At the r2SCAN on HSE06 geometries level, a magnesium–tantalum defect pair (Mg_Hf–Ta_Hf) in monoclinic hafnium(IV) oxide (space group P21/c, no. 14) (charge 0, spin 1/2, about C1 symmetry, nucleus: O with 1 Mg at 2.16 Å and 2 Hf at 2.17 to 2.23 Å, with the most spin) (remark: this charge is never the stable one; in a test radical the isotropic part was over 25% off the all-electron value) shows a ¹⁷O isotropic hyperfine coupling constant of -91.2 MHz and an anisotropic ¹⁷O hyperfine coupling constant b (A∥ = a + 2b) of -117 MHz.